formula & symmetry & system & measured & method & remark & result \\
\hline
Cd₂ZnTe₃ & #1 & vanadium-for-Zn substitution (site 2 of 2), 1 out of 4 & - & DFT (r2SCAN) & - & lattice parameter a 4.589 Å; cell parameter along the b axis 7.828 Å; c-axis length 11.96 Å; mean dopant–neighbour distance over the 4 closest atoms 2.756 Å; per-atom volume change ΔV/V0 0.815 % \\
TeSe₂ & #5 & Sb_{Te}, 1 out of 8 & - & r2SCAN+D3(BJ) & - & lattice parameter a 7.463 Å; cell parameter along the b axis 4.250 Å; c-axis length 5.367 Å; mean dopant–neighbour distance over the 2 closest atoms 2.685 Å; per-atom volume change ΔV/V0 -2.289 % \\
ordered SrS₀.₂Se₀.₈ & #139 & - & - & hybrid DFT (HSE06) & - & lattice parameter a 4.403 Å; c-axis length 31.12 Å; ρ 4.327 g/cm^3; avg. NN distance rNN 3.083 Å; average distance between S and its 6 nearest neighbours 3.088 Å \\
AlB2-type magnesium diboride & #191 & - & a = 3.086, c = 3.524 Å (powder, 298 K, X-ray diffraction) & DFT (r2SCAN) & - & lattice parameter a 3.070 Å; c-axis length 3.506 Å \\
Sc₃Ge₂ & #148 & - & - & DFT (r2SCAN) & - & lattice parameter a 8.046 Å; c-axis length 16.79 Å \\
HfRhNiSn & #216 & - & - & DFT (r2SCAN) & - & lattice parameter a 6.360 Å \\
Pd₆AuAg & #123 & - & - & DFT (r2SCAN) & - & lattice parameter a 3.955 Å; c-axis length 7.916 Å \\
Co₂Pd₃Ni & #8 & Cu_{Ni}, 1 out of 6 & - & DFT (r2SCAN) & doubtful: the cells may differ in a second way, such as a distortion that only some of them made, so their differences needn't come from the stated change & lattice parameter a 13.47 Å; cell parameter along the b axis 2.691 Å; c-axis length 4.614 Å; mean dopant–neighbour distance over the 12 closest atoms 2.642 Å; per-atom volume change ΔV/V0 0.556 % \\